Simulation summary

An O vacancy holding one H (charge 0; as H on metal; the missing O was bonded to 1 In, 1 Ga and 1 Zn; nearest metals Ga at 1.7 Å, Zn at 2.2 Å, In at 2.6 Å, Zn at 3.1 Å and Zn at 3.5 Å) in InGaZnO$_{4}$ in a low-density amorphous state at 5.53 g/cm³ was studied in HSE06 on r2SCAN geometries (remark: not checked against measurements; a learned potential made the glass; this form is never the stable one in HSE06), where its standard deviation of the whole ESR pattern from In, Ga and H hyperfine splittings equals 683.6 mT, its standard deviation of the whole ESR pattern from In, Ga and H hyperfine splittings (without the nucleus that adds most) equals 20.4 mT and its participation ratio of the spin (as a share of a cell of about 170 atoms) equals 0.022.
Within DFT-PBEsol, vacancy-assisted diffusion of substitutional tin on tantalum sites in theta-TaN (path: the lowest for long-range travel) (remark: not checked against measurements) is found to have a migration barrier of 4.13 eV.
Within r2SCAN+rVV10, the etch step *GaCl2 + Cl2(g) → *GaCl2-Cl + Cl (on 1 P), where Cl is shared with Ga (Cl2 splitting its Cl-Cl bond; once the site has reacted with 2 Cl2) on bare GaP(110) (1.25 nm² cell) (remark: its k-points omit Γ, so the gap may be too wide) is found to have a calculated gap of the thin slab with its surface states (before the step) of 1.83 eV and a calculated gap of the thin slab with its surface states (with the products adsorbed) of 1.89 eV.
A pair made of interstitial fluorine and a hafnium dopant on a silicon site in alpha-quartz SiO$_{2}$ (spin-polarized, total moment 1 μB at charge state 0 and 0 μB at charge state -1, not the lowest-energy structure but a metastable one at charge state 0) was studied in DD-r2SCAN (remark: such values missed their lab check), where its vertical emission energy if radiative (electron capture at charge 0) equals 4.87 eV, its vertical photoionization energy (electron release from charge -1) equals 9.01 eV, its vertical emission energy if radiative (hole capture at charge -1) equals 1.57 eV and its vertical photoionization energy (hole release from charge 0) equals 5.71 eV.
Within r2SCAN+rVV10, RuCp2 adsorbed on GaN(0001), with three Cl for every four top Ga atoms (coverage 0.95 per nm², intact) (remark: the gap nearly closes, so it's sensitive to the cell and method; the slab has an unscreened polarization field) is found to have a shortest nonbonded distance from adsorbate H to surface Cl of 2.84 Å.
Within DFT-r2SCAN, a pair made of an oxygen dopant on an arsenic site and a magnesium dopant on a gallium site in GaAs (charge-state-specific ground-state geometry) is found to have a relaxation volume (charge -2, Fermi level at the valence band top) of -14.2 Å³, a relaxation volume (charge -2, Fermi level at the conduction band bottom) of -49.7 Å³, a slope of the formation energy with tensile biaxial strain in the (001) plane (charge -2, Fermi level at the valence band top, minimum over orientations) of 31 meV/%, a slope of the formation energy with tensile biaxial strain in the (001) plane (charge -2, Fermi level at the valence band top, maximum over orientations) of 158 meV/%, a slope of the formation energy with tensile strain under uniaxial stress along [110] (charge -2, Fermi level at the valence band top, minimum over orientations) of -32 meV/% and a slope of the formation energy with tensile strain under uniaxial stress along [110] (charge -2, Fermi level at the valence band top, maximum over orientations) of 95 meV/%.
Within LAK on r2SCAN geometries, an O atom (bonded to 2 In and 1 Ga; 2.71 Å from the defect) at interstitial H (charge -1; as H on metal; nearest metals In at 1.8 Å, In at 2.0 Å, Ga at 2.4 Å, Ga at 3.3 Å and Ga at 3.6 Å) in amorphous In-Ga oxide (In:Ga = 2:1) (remark: such values missed their lab check; a learned potential made the glass; usually not the lowest form at this charge) is found to have a quadrupole coupling C_Q of ¹⁷O of 4.61 MHz.
A pair made of a nitrogen dopant on an oxygen site and a gallium dopant on an aluminum site in alpha-Al$_{2}$O$_{3}$ (space group R$\bar{3}$c, No. 167) (charge state -1, C1 symmetry) was studied in RPBE at r2SCAN's lattice, where its mean distance from N to 2 Al neighbours (for the defect's N) equals 1.849 Å.
Within G0W0@ωB97X-D3(BJ)//ωB97X-D3(BJ), gaseous CoCp (name: (cyclopentadienyl)cobalt) (remark: not checked against measurements) is found to have a binding energy of occupied level 1 (counted from the highest, with levels of like energy grouped) of 6.6 eV, a binding energy of occupied level 2 (counted from the highest, with levels of like energy grouped) of 7.3 eV, a binding energy of occupied level 3 (counted from the highest, with levels of like energy grouped) of 7.7 eV, a binding energy of occupied level 4 (counted from the highest, with levels of like energy grouped) of 8.2 eV, a binding energy of occupied level 5 (counted from the highest, with levels of like energy grouped) of 8.6 eV and a binding energy of occupied level 6 (counted from the highest, with levels of like energy grouped) of 8.8 eV.
The reaction As-As + H2 → As-H + H-As of one molecule with one As-As bond in non-crystalline As$_{2}$Se$_{3}$ (representative 2.54 Å As–As bond, attacked As with 2 Se + 1 As neighbours, leaving As with 2 Se + 1 As at 86° and 96° to the bond) was studied in r2SCAN+rVV10 (remark: this method missed its lab check on reaction energies; a learned potential made the glass), where its free energy of reaction (each gas at 1 bar, 25 °C) equals 0.81 eV, its free energy of reaction (each gas at 1 bar, 400 °C) equals 1.27 eV and its free energy of reaction (each gas at 1 bar, 900 °C) equals 1.87 eV.
Within DFT-HSE06, a potassium dopant on an aluminum site in AlN (charge -1, spin 1/2, about Cs symmetry, nucleus: Al with 4 N at 1.88 to 1.90 Å, 3.2 Å from the atom with the most spin, mean of 2 alike) is found to have a quadrupole coupling eQVzz/h of ²⁷Al of 2.25 MHz, a field-gradient asymmetry η of 0.77 and a net spin on the atom (in its Voronoi cell) of -0.001 electrons.
Within PBEsol on HSE06 geometries, Hg on Mg's site in MgO (space group Fm-3m) (charge +1, spin 1/2, about D4h symmetry, nucleus: Mg with 6 O at 1.99 to 2.12 Å, 4.28 Å from the atom with the most spin, mean of 2 alike) (remark: the isotropic part lacks core polarization) is found to have an isotropic ²⁵Mg hyperfine coupling a of 0.35 MHz and an axial ²⁵Mg hyperfine coupling b (A∥ = a + 2b) of 0.00 MHz.
Within DFT-HSE06, a-In-La-O (In:La = 5:1) containing an H_i defect (3-site average, local environment 2 In + 1 La) (remark: a learned potential made the glass; not checked against measurements) is found to have a lowest single-hop barrier (charge -1, H moves among the metals) of 0.49 eV.
An N atom (bonded to 4 Si at 1.86 to 1.95 Å; 3.2 Å from the defect's centre; 3.8 Å into the amorphous Si3N4 from the interface at the Ga face (0001) of GaN) at an N vacancy (charge +1; 5.3 Å into the amorphous Si3N4 from the interface at the N face (000-1) of GaN) in a stack of Si$_{3}$N$_{4}$ on polar-face GaN was studied in PBEsol ΔSCF on HSE06 geometries (remark: atoms' shifts narrowly missed their lab check; one small model of the interface; includes a wider rearrangement of the stack; atoms move off their sites; a bond of the stack has broken; includes this model's interface dipole), where its core-level N 1s binding-energy shift (relative to the mean line inside the GaN without the defect) equals 1.44 eV, its initial-state part of the N 1s shift (relative to the mean line inside the GaN without the defect) equals 1.09 eV and its final-state (screening) part of the N 1s shift (relative to the mean line inside the GaN without the defect) equals 0.35 eV.
Within ωB97M-V//ωB97X-D3(BJ), the reactant adduct in the vapor-phase ligand-exchange step Hf(C$_{2}$H$_{5}$)F$_{3}$ + Zn(C$_{2}$H$_{5}$)$_{2}$ → Hf(C$_{2}$H$_{5}$)$_{2}$F$_{2}$ + Zn(C$_{2}$H$_{5}$)F (total electron spin 0) (remark: not checked against measurements) is found to have an enthalpy at 298 K relative to the separated reactants of -26.0 kJ/mol.
Within HSE06//r2SCAN+rVV10, a single Co adatom on single-layer WSe$_{2}$ with its in-plane lattice constant expanded by 1.5% in both directions (remark: the same calculation in r2SCAN+rVV10 missed its lab check on barriers; the adatom is metastable, as it's lower once it enters or rearranges the surface; it may sink or react before it hops) is found to have a hopping diffusion barrier in the easiest direction of 0.725 eV.
Within r2SCAN ΔSCF on r2SCAN+rVV10 geometries, a C atom (in a molecule with no bond to the surface; bonded to H, 2 C and Ru; one of 5 alike) of intact adsorbed (2,4-dimethylpentadienyl)(ethylcyclopentadienyl)ruthenium on β-Si3N4(0001) with 6.0 NH2 and 6.0 NH per nm² (coverage 0.67 per nm²) (remark: its lab check passed, but had no case like this) is found to have a core-level C 1s binding energy (from the vacuum level of the adsorbate-free surface, calibrated to one measured line) of 289.32 eV.
A lanthanum dopant on a hafnium site in ordered Hf$_{0.5}$Zr$_{0.5}$O$_{2}$ (space group Pc, No. 7) (net spin moment: 2 μB for charge +1, 1 μB for charge 0) was studied in HISS (remark: the same atoms are lower as another defect; the host also self-traps holes; from an extrapolated curve; such barriers missed their lab check, and real ones can be far lower), where its classical capture barrier from the configuration-coordinate curves (hole capture at charge 0) equals 0.01 eV and its Marcus capture barrier (hole capture at charge 0) equals 0.02 eV.
The band of the Ge-S stretch of SH bonded to Ge (2 modes per cell) at the reacting site after the step S-H* + Hf(NMe2)4 → S-Hf(NMe2)3* + HNMe2 on Ge(100)-(2×1) surface made up of H–Ge–Ge–SH dimers with all SH groups on one side of the row (cell area 1.3 nm²) was studied in rev-vdW-DF2 (remark: the product may have lower forms), where its mean length of the stretching bonds equals 2.271 Å.
The recoil ejection of F from the surface of monoclinic ZrO$_{2}$($\bar{1}$11) after fluorination to a coverage of 18.0 F/nm² (1.33 nm² cell at 0 K, topmost F with 1 F-Zr bond to the surface, kick at 25° from the outward normal and a random open azimuth) was studied in DFT-r2SCAN, where its length of its F-Zr bond to the surface (before the kick) equals 1.90 Å, its Bader charge of the kicked F (before the kick) equals -0.64 e and its mean Bader charge of the Zr bonded to it (before the kick) equals 2.77 e.
Within DFT-PBEsol, Ta_1 on Nb(110) (remark: the same calculation in r2SCAN+rVV10 missed its lab check on barriers) is found to have a hopping diffusion barrier in the easiest direction of 0.409 eV.
Within PBE0-D3(BJ)//ωB97X-D3(BJ), the MoI$_{4}$···Si$_{2}$H$_{6}$ precursor complex on the gas-phase oxidative-addition pathway to Mo(SiH$_{3}$)$_{2}$I$_{4}$ (spin multiplicity 3) (remark: not checked against measurements) is found to have an enthalpy at 298 K relative to the separated reactants of -13.3 kJ/mol.
Within RPBE on rescaled r2SCAN geometries, interstitial sulfur in Ti$_{2}$N (space group P4$_{2}$/mnm, No. 136) (S kicks out one N and occupies its site, S$_{2}$ partial pressure of 1 bar, neglecting compound formation) (remark: not checked against measurements; the lowest interstitial has a host atom off its site, which may take a high barrier to reach; in the undisturbed crystal it would dissolve less, bind to vacancies more strongly and perhaps move faster) is found to have a log10 of the solubility in S atoms per host atom (400 °C) of -3.0 and a log10 of the solubility in S atoms per host atom (800 °C) of -3.7.
Within r2SCAN+rVV10, the reaction Si-O + H2 → Si-H + H-O of one molecule with one Si-O bond in amorphous Si4O5N2 (at one 1.69 Å bond picked for a low transition state, with the attacked Si bonded to 3 N and 1 O, and the leaving O to 2 Si at an angle of 94° to the bond, before the molecule comes) (remark: a learned potential made the glass) is found to have a Bader charge of the attacked Si of 3.09 e and a Bader charge of the leaving O of -1.61 e.